Calculated properties

The (011) surface plane of orthorhombic SnBa2 in #62 was studied in r²SCAN+rVV10, where its surface energy per unit area equals 0.59 J/m².

The (201) surface plane of B20 GaPd was studied in r2SCAN, where its surface energy per unit area equals 1.36 J/m².

The (10-1) surface plane of monoclinic CuCaLiSiS4 in #14 was studied in r2SCAN (remark: perhaps lowered by a distortion), where its surface energy per unit area equals 0.42 J/m².

Within PBEsol, the (211) surface plane of A15 Ta3Sb is found to have a surface energy per unit area of 2.19 J/m².

Within r²SCAN+rVV10, the (4-3-11) surface plane of rhombohedral SnCd3Hg3TlAs3Se12 in #146 (remark: perhaps lowered by a distortion) is found to have a surface energy per unit area of 0.50 J/m².

The (100) surface plane of cubic AlNaK2H6 in #225 was studied in r²SCAN+rVV10, where its surface energy per unit area equals 0.47 J/m².

Within r2SCAN, the (110) surface plane of cubic ZnSc3N in #221 is found to have a surface energy per unit area of 1.72 J/m².

Within r2SCAN, the (11-2) surface plane of monoclinic Bi8SiF6 in #15 is found to have a surface energy per unit area of 0.13 J/m².